Simulation summary

## orthorhombic KSn$_2$I$_5$ (Fmmm)
LMBJ results
remark: doubtful: the cell's symmetry or starting geometry may have kept it from a lower structure
computed widest gap near the Fermi level: 1.897 eV
computed gap between filled and empty levels: 1.897 eV

## trigonal AcHgO$_6$I (P312)
B1WC results
computed widest gap near the Fermi level: 2.909 eV
computed gap between filled and empty levels: 2.909 eV